Computed values

Ge in Fd3̄m, Al solute atom at an Ge lattice site, coherent TB on (111),, charge state 0, carrier included as in heavily doped material, relative to the bulk site; HSE06 on r²SCAN geometries (VASP) (remark: not checked against measurements; the cell has little or no gap); site energy ΔE in a hexagonal (ABA) stacking environment, 1.2 Å from the central plane of the planar defect -0.012 eV; segregation energy in a cubic-stacked layer 2.1 Å from the fault centre -0.010 eV
GaAs in F4̄3m, As solute atom at an Ga lattice site, coherent TB on (111),, rotation twin, q = 0, ΔE = E(defect at twin) − E(defect in bulk); PBEsol on rescaled r²SCAN geometries (VASP) (remark: not checked against measurements); site energy at 1.2 Å from the fault center toward the anion face (hexagonal stacking) -0.057 eV; relative energy of the site with local cubic stacking 2.0 Å from the fault midplane on the cation-face side -0.121 eV
SiC in P6₃mc, N substituting for Si at the (0001) stacking fault, (4,1) in Zhdanov notation,, 4H, Zhdanov indices toward the Si-face, defect charge +1, vs. its bulk cubic site on the low-energy side of the polar SF; HSE06 on r²SCAN geometries (VASP) (remark: not checked against measurements; uncertain by about 0.005 eV from the potential step across the fault); relative energy of the site with local cubic stacking 0.3 Å from the fault midplane on the cation-face side 0.130 eV; segregation energy E_seg (negative if favorable) in locally cubic stacking, 2.2 Å from the fault center on the anion-face side 0.057 eV; segregation energy E_seg (negative if favorable) in locally cubic stacking, 4.7 Å from the fault center on the anion-face side -0.019 eV
GaP in F-43m, Mn on Ga's site at the antiphase boundary on (110), after sliding sideways from the ideal structure, charge -1, relative to its site in the bulk; PBEsol on rescaled r²SCAN geometries (VASP) (remark: not checked against measurements; the reference site may not be converged); relative energy of the site adjacent to 3 P and 1 Ga atoms at a distance of 0.9 Å from the middle of the fault 0.377 eV; relative energy of the site adjacent to 4 phosphorus atoms at a distance of 2.9 Å from the middle of the fault -0.113 eV
Si in Fd3̄m, Ni in an interstitial site at the coherent twin boundary with (111) twin plane, charge state 0, relative to its most stable bulk site; PBEsol on rescaled r²SCAN geometries (VASP) (remark: not checked against measurements); relative energy of the site adjacent to 2 silicon atoms at a distance of 0.0 Å from the middle of the fault -0.381 eV